DFT results

SevenNet-0 (machine-learned potential) gives ordered Ga0.5Al0.5N (P3m1, no. 156) (P3m1 order with 17% unlike pairs) an energy per atom referenced to the P3m1-ordered phase with 33% unlike pairs of 3.197 meV atom⁻¹.